ScF3 (scandium(III) fluoride) (Pm-3m, #221) by PET-MAD-S 1.6 (machine-learned potential) → lowest optical phonon at the zone centre (negative if imaginary) 136.6 cm⁻¹
Al3 Co1 (P4/mmm, #123) by DFT-r2SCAN → lowest optical phonon at the zone centre (negative if imaginary) 117.6 cm⁻¹
Ga2 Th1 (P6/mmm, #191) by DFT-PBEsol → lowest optical phonon at the zone centre (negative if imaginary) 39.32 cm⁻¹
Ag2 In1 Sn1 (P3m1, #156) by PET-MAD-S 1.6 (machine-learned potential) → lowest optical phonon at the zone centre (negative if imaginary) -27.77 cm⁻¹